Computed values

According to DFT-PBEsol, a neutral missing H atom in sodium hydride (Fm-3m, cubic) (in the hydrogen-rich limit, using a cell of 54 atoms) has a formation energy of 1.17 eV.

According to DFT-PBEsol, a (11-20)-oriented ordered MgSe0.25Te0.75 surface (R3m, rhombohedral) (d_slab = 4.5 Å) has an electron affinity of 3.16 eV.

At the HISS level, the (010) surface of Ag2TeS2Se (Cmc21) (4.2 Å film) shows a calculated smallest direct gap of 2.878 eV.

At the optPBE-vdW level, Ta2Nb5V5 (P2/m) shows a calculated band gap of 0.00 eV.

According to r²SCAN+D4, Zn substituting for Al (site 1 of 6) in Al2AsSb (Pm) (1 in 12) (remark: doubtful: it includes the strain energy of another functional's geometry) has a substitution energy of 0.75 eV.

According to DFT-r2SCAN, Mo on the Fe site in FeSc3C3 (Cmcm, orthorhombic) (1 in every 4 substituted) has a density of states within about 0.4 eV of the Fermi level of 0.434 states/eV per atom, a spin polarisation near the Fermi level of 1.32 %, a net spin moment of the cell of 5.208 μB and a largest spin moment on one atom of 1.593 μB.

According to HSEsol, Al3Mg9Ba (C2/m, monoclinic) has a density of states within about 0.4 eV of the Fermi level of 0.354 states/eV per atom.

At the r²SCAN+SOC level, the (001) surface of Ti5NbAl6 (Immm) (5.9 Å film) (remark: doubtful: it includes the strain energy of another functional's geometry) shows a surface energy of 1.82 J/m2.

At the WC level, the (100) surface of Ni3Al (Pmmn) (4.0 Å film) shows a density of states within about 0.2 eV of the Fermi level of 1.579 states/eV per atom.

According to HSEsol, a neutral Ca vacancy in Ca2SnBi4 (I4/mmm) (28-atom cell) has a density of states within about 0.4 eV of the Fermi level of 0.426 states/eV per atom.

According to MS-B86bl, Pt2Rh2TiScMg2 (P-42m, tetragonal) has a density of states within about 0.4 eV of the Fermi level of 0.500 states/eV per atom.

At the DFT-r2SCAN level, a neutral In antisite on the Cu site in HfCuInSe3 (Cmcm, orthorhombic) (supercell size: 36 atoms, reference: pure elements) (remark: doubtful) shows a formation energy of 2.10 eV.

According to DFT-PBEsol, the (10-10) surface of Ca2MgIn6 (P-3m1) (11.1 Å film) has a surface energy of 0.60 J/m2.

According to DFT-PBEsol, a neutral B interstitial in Ta2Hf5C7 (P-1, triclinic) (28-site supercell) (remark: doubtful: it relaxed to a cell whose proportions differ from the given one's by over 8%) has a density of states within about 0.4 eV of the Fermi level of 0.232 states/eV per atom.

At the SevenNet-0 (machine-learned potential) level, Cs2SbOF5 (I4mm, tetragonal) shows a formation energy of -2.44 eV/atom.

At the evGW@r²SCAN level, BeK2GeCl6 (R3, rhombohedral) shows a calculated band gap of 7.19 eV.